First-principles data

Within DFT (LDA), a neutral missing yttrium atom (VY) in Mg₃Y₃Ir₂Zn (P31m) (27-atom cell, from the pure elements) (remark: doubtful: it includes the strain energy of another functional's geometry) is found to have a defect formation energy of 2.2 eV.

A neutral missing gallium atom (VGa) in In₂GaBSb₄ (Pmm2) (32-atom cell, from the pure elements) was studied in DFT-HSE06 (remark: doubtful: it includes the strain energy of another functional's geometry), where its defect formation energy equals 2.4 eV.